When CdZrF6 (cadmium hexafluorozirconate) [#225] is calculated with DFT-PBEsol, the εs is 6.2. We ran optB86b-vdW on Al2TaZn [#119] and found that its E_form is -0.18 eV atom⁻¹. When Ag5Cu [Pmmm] is calculated with DFT-PBEsol, the E_form is 0.05 eV atom⁻¹. We ran DFT-HSE06 on MoPt2-type Pt2W (ε_biax = +3% in the (001) plane) and found that its lowest zone-center optical phonon frequency (negative if imaginary) is 93.46 cm⁻¹. When BaSrCuO2Se [I4/mmm] is calculated with MACE-MPA-0 (machine-learned potential), the E_form is -1.85 eV atom⁻¹. When ordered Cd0.75Hg0.25Te [#38] is calculated with PET-MAD-S 1.6 (machine-learned potential), the average volume per atom is 37.2 Å³/atom. We ran MS-PBEl on CuHf2Ru [#225] (under uniaxial strain of -1.6% in the [110] direction) and found that its computed E_gap is 0.00 eV. We ran DFT-r2SCAN on ordered Mg0.5Zn0.5S [#122] and found that its highest Γ-point phonon frequency of the simulation cell is 356.2 cm⁻¹.